First-principles data

Q: What does r2SCAN meta-GGA give for the N2 interstitial in amorphous InGaZnO4 with a low mass density of 4.75 g cm⁻³ (Fermi level at the conduction band minimum, against N2 gas) (remark: a learned potential made the glass; not checked against measurements; without dispersion)?
A: The standard deviation over sites beside voids of the formation energy (charge 0) is 0.03 eV.

Task: estimate the transition-state theory on r2SCAN+rVV10 result for the reaction [C2H3O2]* + Hf(OtBu)4 → OtBu* + [C2H3O2]Hf(OtBu)3 (Hf(OtBu)4 = tetrakis(tert-butoxo)hafnium) at a full inhibitor layer of acetic acid (bound by AcOH + OH* → C2H3O2* + H2O; 3.4 per nm²) on amorphous SiO2 with 4.1×10¹⁴ OH/cm² (1.45 nm² cell, gas at 10 Pa) (remark: not checked against measurements; an unconfirmed saddle; one patch of a glass that a learned potential made; the slab has a lower form; with estimated vibrations).
Answer: log10 of the prefactor of the reaction from the adsorbed state in s⁻¹ (250 °C) 13.1 and log10 of the rate constant of the reaction from the adsorbed state in s⁻¹ (250 °C) 1.8